First-principles data

1. Pt2Rh [P-3m1], (0001) surface, 6.8 Å film: DFT (PBE) surface energy 1.40 J m⁻²
2. ZrBeSi (zirconium beryllium silicide) [#194], (11-20) surface, slab thickness = 9.3 Å: DFT (PBEsol) surface energy 2.55 J m⁻²
3. NiPdGeSi(010) [#31], slab thickness = 17.2 Å: DFT (PBE) surface energy 1.27 J m⁻²
4. Ge2SiC(11-20) [#156], slab thickness = 5.3 Å: r2SCAN meta-GGA (remark: doubtful: it includes the strain energy of another functional's geometry) surface energy 0.72 J m⁻²
5. beta-Si3N4 [P63/m], (0001) surface, 7.3 Å film: PET-OMAD-S (machine-learned potential) surface energy 2.83 J m⁻²; vs measured: Si3N4 (phase not stated): mean surface energy = 1.8 J/m² (powder, clean, not oxidised)
6. Mg2Hg intermetallic [#62], (100) surface, slab thickness = 6.1 Å: DFT (PBEsol) surface energy 0.72 J m⁻²
7. Zr2N [P42/mnm], (100) surface, 5.4 Å film: DFT (PBEsol) surface energy 2.48 J m⁻²
8. ordered Mg0.25Zn0.75O(010) [#8], slab thickness = 4.9 Å: RPBE+D3+U (remark: doubtful: it includes the strain energy of another functional's geometry) surface energy 1.41 J m⁻²
9. beta-GaAlO3(100), slab thickness = 5.9 Å: DFT (PBEsol) surface energy 0.52 J m⁻²
10. AlVC2 (aluminum vanadium carbide) [#186], (10-10) surface, slab thickness = 8.6 Å: DFT (PBEsol) surface energy 1.84 J m⁻²
11. LaFe2Si2 [I4/mmm], (100) surface, 4.1 Å film: DFT-LDA (remark: doubtful) surface energy 2.22 J m⁻²
12. Sc2AlInN4 (scandium aluminum indium nitride) [#8], (010) surface, slab thickness = 6.3 Å: r2SCAN+D3(BJ)-ATM (remark: doubtful: it includes the strain energy of another functional's geometry) surface energy 2.47 J m⁻²
13. BAlN2(11-20) [#156], slab thickness = 4.3 Å: CHGNet 0.3.0 (machine-learned potential) surface energy 0.68 J m⁻²
14. AgCu2Sn [P-6m2], (11-20) surface, 6.1 Å film: rev-vdW-DF2 (remark: doubtful: it includes the strain energy of another functional's geometry) surface energy 0.96 J m⁻²
15. scandium(III) oxide(0001) [#167], slab thickness = 7.1 Å: DFT (PBEsol) surface energy 1.24 J m⁻²
16. delafossite CuLaO2(10-10) [#166], slab thickness = 6.7 Å: DFT (PBE) surface energy 1.11 J m⁻²
17. TiPdSi [F-43m], (110) surface, 10.3 Å film: DFT (PBE) (remark: doubtful: it includes the strain energy of another functional's geometry) surface energy 1.99 J m⁻²
18. ordered AlP0.5As0.5(010) [#8], slab thickness = 4.0 Å: DFT (PBEsol) (remark: doubtful: it includes the strain energy of another functional's geometry) surface energy 0.72 J m⁻²
19. SnPbS2 (tin lead sulfide) [#123], (110) surface, slab thickness = 11.8 Å: SevenNet-l3i5 (machine-learned potential) surface energy 0.05 J m⁻²
20. HfTiSi2 [Pmc21], (010) surface, 15.4 Å film: PET-OMat-S (machine-learned potential) surface energy 2.24 J m⁻²
21. quartz-type germanium oxide(0001), slab thickness = 5.7 Å: r2SCAN+D3(BJ) (remark: doubtful: it includes the strain energy of another functional's geometry) surface energy 2.03 J m⁻²
22. B2 NiAl [Pm-3m], (110) surface, 12.1 Å film: DFT (PBEsol) surface energy 1.80 J m⁻²
23. MnCoPdNi [Pmm2], (110) surface, 6.4 Å film: MACE-MPA-0 (machine-learned potential) surface energy 1.53 J m⁻²
24. chalcopyrite CdGeAs2 [I-42d], (110) surface, 4.2 Å film: revTPSS (remark: doubtful: it includes the strain energy of another functional's geometry) surface energy 0.40 J m⁻²